Computed values

We ran LDA on a (001) surface slab of sodium hexafluoroarsenate (~8 Å thick, indexed on the ordered crystal's axes) and found that its ionisation energy is 10.2 eV. We ran PBEsol on K substituting for Cs in tetragonal CsHF2 (space group I4/mcm) (1 in 8) (remark: doubtful: it includes the strain energy of another functional's geometry) and found that its substitutional energy is 0.1 eV. We ran PBEsol on magnesium-site gold in MgPb<sub>2</sub> (space group No. 187) (25% Au substitution) (remark: doubtful) and found that its DOS within ~0.4 eV of E<sub>F</sub> is 0.432 states/eV per atom. When the (11-20) face of CuPt-ordered Al<sub>0.5</sub>Ga<sub>0.5</sub>As (6.0 Å slab) is calculated with HSE06@PBE, the calculated electronic band gap is 0.8 eV. We ran PBE on the (010) face of polar orthorhombic hafnium oxide (space group No. 29) (15.2 Å slab) and found that its surface energy γ is 1.8 J/m^2. We ran revTPSS on iridium-site gold (site 1 of 2) in Co<sub>5</sub>Ir<sub>3</sub> (space group No. 42) (16.7% gold, -3.6% biaxial epitaxial strain on (100), i.e. {11-20} referred to the hexagonal parent cell) and found that its DOS within ~0.4 eV of E<sub>F</sub> is 1.074 states/eV per atom, its spin polarization P close to the Fermi level is -17.65 %, its total spin moment m<sub>s</sub> of the cell is 17.39 μ_B and its highest spin moment of any atom is 1.774 μ_B. We ran PBE on the (001) face of γ-aluminum hydride (8.6 Å slab) and found that its electron affinity (EA) is 3.5 eV. When a (0001) surface slab of antimony (roughly 15 Å in thickness, outermost Sb sites occupied by Bi) is calculated with PBEsol, the average nearest-neighbor distance is 2.945 Å, the height difference Δz between the highest and lowest atoms is 12.80 Å and the nearest-neighbour distance from a substitution site to the rest of the slab is 2.970 Å.